Computed values

Formula	Symmetry	Case	Theory	Mean-field Néel temperature T_N from energy mapping [K]
rutile-type PdF2	P42/mnm	transition: Néel	r²SCAN fit to orders, mean field	419